Simulation summary

PBEsol+DMFT gives B4 Cr1 in Immm, orthorhombic a largest lasting moment of a d shell in the paramagnet of 0.000 μB, a largest instantaneous moment of a d shell of 1.779 μB and a mass enhancement of the quasiparticles of 1.107.

HISS predicts that Hg4 Mg2 Se5 Te1 in P3m1, trigonal (on the lattice of Mg2Cd4Se5Te) has a theoretical band gap of 0.39 eV.

rSCAN gives Bi1 In1 Te2 in R3m, rhombohedral a formation energy of -0.24 eV per atom.

PBEsol gives TaIrRhZn in Imm2 a density of states within about 0.4 eV of the Fermi level of 0.307 states/eV per atom.

HSE06 gives Bi4 La3 Y1 in Cmmm, orthorhombic (+6.75% shear strain between [100] and [001]) a density of states within about 0.2 eV of the Fermi level of 0.085 states/eV per atom, an energy relative to the unstrained cell of 28.40 meV/atom and a shear stress of 3.870 GPa.

SevenNet-l3i5+D3(BJ) (machine-learned potential) gives Cs1 Ga1 H1 Sb1 in P3m1, trigonal an elastic constant C44 of 15.41 GPa, a Poisson's ratio (Hill average) of 0.317, a longitudinal speed of sound in a polycrystal of 2.930 km/s, a transverse speed of sound in a polycrystal of 1.516 km/s and an elastic Debye temperature of 167.1 K.

PET-MAD-S 1.6+D3(BJ) (machine-learned potential) gives ordered Hf$_{0.25}$Zr$_{0.75}$S$_2$ in Pm, monoclinic a bulk modulus of 38 GPa.

r2SCAN+D3(BJ) predicts that Cs1 H1 O1 in Cmc2$_1$, orthorhombic has a lowest optical phonon at the zone centre (negative if imaginary) of 56.69 cm⁻¹, a mean electronic relative permittivity of 2.812 and a long-wavelength refractive index (mean over directions) of 1.677.

PBEsol gives Ag1 Mo3 in P2/m, monoclinic a lowest optical phonon at the zone centre (negative if imaginary) of 58.08 cm⁻¹.

LDA (VWN) predicts that Nb3Sb in Pm-3n (at 8 GPa) (remark: doubtful) has a density of states within about 0.2 eV of the Fermi level of 0.577 states/eV per atom.

PBEsol predicts that Er1 F1 O1 in P4/nmm, tetragonal has a volume of 11.3 Å³ per atom.

r2SCANh predicts that defect chalcopyrite ZnGa$_2$Se$_4$ has a theoretical smallest direct gap of 2.581 eV. Experimentally, it has a band gap of 2.2 eV (defect chalcopyrite, 298 K, approximate).

PET-OMat-S (machine-learned potential) predicts that ordered KMgP$_{0.5}$Sb$_{0.5}$ in P4mm, tetragonal has a lowest optical phonon at the zone centre (negative if imaginary) of 80.69 cm⁻¹.

r²SCAN predicts that Na2Li2SrP2 in R-3m has a static dielectric constant of 13.6.

SCAN+rVV10 predicts that Br3 Ca3 P1 in Pm$\bar{3}$m, cubic has a formation energy of -2.14 eV per atom.

WC gives Li2TiF6 in P-31m a formation energy of -3.24 eV per atom.

PET-OMAD-S (machine-learned potential) gives ordered Cd$_{0.2}$Hg$_{0.4}$Zn$_{0.4}$Se in R3m, rhombohedral (+2.4% biaxial strain in the (0001) plane) a volume of 26.8 Å³ per atom.

HISS gives Au2 Cd1 S4 Sn1 in I$\bar{4}$2m, tetragonal a theoretical smallest direct gap of 0.778 eV and a hole mass (harmonic mean over directions) of 0.261 m_e.

HSE06 predicts that ordered Mg$_2$Si$_{0.5}$Ge$_{0.5}$O$_4$ in P3m1, trigonal (remark: doubtful: it includes the strain energy of another functional's geometry) has an energy of mixing from Mg2SiO4 and Mg2GeO4 in the P-3m1 structure of 0.993 meV/atom.

PBEsol gives La2 O5 Se1 in Aem2, orthorhombic (at 8 GPa) a lowest optical phonon at the zone centre (negative if imaginary) of 57.06 cm⁻¹, a mean electronic relative permittivity of 4.430 and a long-wavelength refractive index (mean over directions) of 2.105.

SevenNet-0 (machine-learned potential) gives Al2 As2 Bi1 In1 in P3m1, trigonal an elastic constant C44 of 13.53 GPa, a Poisson's ratio (Hill average) of 0.350, a longitudinal speed of sound in a polycrystal of 3.658 km/s, a transverse speed of sound in a polycrystal of 1.757 km/s and an elastic Debye temperature of 192.1 K.

r²SCAN predicts that Cu2In in Cmcm (at 8 GPa) has a volume of 14.0 Å³ per atom.

PBEsol+DMFT gives Ru1 Zr1 in R$\bar{3}$m, rhombohedral a largest lasting moment of a d shell in the paramagnet of 0.051 μB, a largest instantaneous moment of a d shell of 1.470 μB and a mass enhancement of the quasiparticles of 1.066.

SevenNet-0 (machine-learned potential) gives ordered In$_{0.6}$Al$_{0.4}$As$_{0.2}$Sb$_{0.8}$ in R3m, rhombohedral (-2% biaxial strain in the (10-10) plane) a lowest optical phonon at the zone centre (negative if imaginary) of 24.63 cm⁻¹.